HSE06 hybrid DFT gives the point defect Na_Al in ordered AlSb0.5As0.5 in P-4m2 (chemically ordered alloy) (remark: this charge state isn't settled) a shortest Na–As bond length, q = +1 of 2.65 angstrom and a sodium displacement from the lattice site in the +1 charge state of 1.04 angstrom.